Simulation summary

We ran r2SCAN+rVV10 on Gd2 S2 Te1 [P-3m1] and found that its centroid of the occupied Te 5p PDOS (E<sub>VBM</sub> = 0) is -1.71 eV, its n(S 3p) per atom summed over filled states is 4.7 and its centroid of the occupied S 3p PDOS (E<sub>VBM</sub> = 0) is -2.58 eV.

When Ag5 Cl8 La1 [I-4] is calculated with r²SCAN, the centroid of the occupied Cl 3p PDOS (E<sub>VBM</sub> = 0) is -2.97 eV.

We ran r²SCAN on Cu2ZnSiSe2S2 [Fmm2] and found that its centroid of the occupied Se 4p PDOS (E<sub>VBM</sub> = 0) is -3.85 eV, its n(S 3p) per atom summed over filled states is 4.9 and its centroid of the occupied S 3p PDOS (E<sub>VBM</sub> = 0) is -4.53 eV.

When HgAlSeBr [P3m1] is calculated with r2SCAN+rVV10, the centroid of the occupied Br 4p PDOS (E<sub>VBM</sub> = 0) is -2.68 eV.

When Au1 Ba1 Te3 Y1 [Cmcm] is calculated with r2SCAN+rVV10, the centroid of the occupied Te 5s PDOS (E<sub>VBM</sub> = 0) is -11.20 eV, the n(Te 5p) per atom summed over filled states is 4.8 and the centroid of the occupied Te 5p PDOS (E<sub>VBM</sub> = 0) is -2.68 eV.

When CsAgCeCl6 [P-31c] is calculated with r2SCAN+rVV10, the centroid of the occupied Ce 4f PDOS (E<sub>VBM</sub> = 0) is -1.65 eV, the n(Cl 3p) per atom summed over filled states is 5.4 and the centroid of the occupied Cl 3p PDOS (E<sub>VBM</sub> = 0) is -2.26 eV.

When Rb2AsBr5 [I4mm] is calculated with r2SCAN+rVV10, the centroid of the occupied Br 4p PDOS (E<sub>VBM</sub> = 0) is -1.63 eV.

When Ge2 Na2 Se6 Zn1 [I4/mcm] is calculated with r2SCAN+rVV10, the centroid of the occupied Se 4p PDOS (E<sub>VBM</sub> = 0) is -2.00 eV.

When Cu1 Gd2 Rb1 S4 [Cmcm] is calculated with r²SCAN, the centroid of the occupied Cu 3d PDOS (E<sub>VBM</sub> = 0) is -1.74 eV, the n(S 3p) per atom summed over filled states is 4.8 and the centroid of the occupied S 3p PDOS (E<sub>VBM</sub> = 0) is -2.82 eV.

When TlCu3S2 [C2/m] is calculated with r²SCAN, the centroid of the occupied S 3p PDOS (E<sub>VBM</sub> = 0) is -4.25 eV.

We ran r2SCAN+rVV10 on Bi1 K2 Na1 Sb2 [Ibam] and found that its centroid of the occupied Sb 5s PDOS (E<sub>VBM</sub> = 0) is -8.74 eV, its n(Sb 5p) per atom summed over filled states is 4.1 and its centroid of the occupied Sb 5p PDOS (E<sub>VBM</sub> = 0) is -1.84 eV.

When Br12 Ge3 Pb1 Rb4 [Im-3m] is calculated with r2SCAN+rVV10, the centroid of the occupied Ge 4s PDOS (E<sub>VBM</sub> = 0) is -7.50 eV, the n(Ge 4p) per atom summed over filled states is 1.7, the n(Br 4p) per atom summed over filled states is 5.5 and the centroid of the occupied Br 4p PDOS (E<sub>VBM</sub> = 0) is -3.43 eV.

When Au2 Rb2 Se4 Zr1 [C222] is calculated with r2SCAN+rVV10, the centroid of the occupied Se 4p PDOS (E<sub>VBM</sub> = 0) is -2.60 eV.

When Tl6MnBr8 [Fm-3m] is calculated with r2SCAN+U+rVV10, the centroid of the occupied Br 4p PDOS (E<sub>VBM</sub> = 0) is -1.99 eV.

When Br4 I1 Tl3 [Pmmn] is calculated with r2SCAN+rVV10, the centroid of the occupied Br 4p PDOS (E<sub>VBM</sub> = 0) is -1.99 eV.

When As3 Ba1 Cu1 U1 [Cmcm] is calculated with r2SCAN+rVV10, the centroid of the occupied Cu 3d PDOS (E<sub>VBM</sub> = 0) is -2.93 eV, the n(As 4s) per atom summed over filled states is 1.6, the centroid of the occupied As 4s PDOS (E<sub>VBM</sub> = 0) is -10.17 eV, the n(As 4p) per atom summed over filled states is 3.8 and the centroid of the occupied As 4p PDOS (E<sub>VBM</sub> = 0) is -2.20 eV.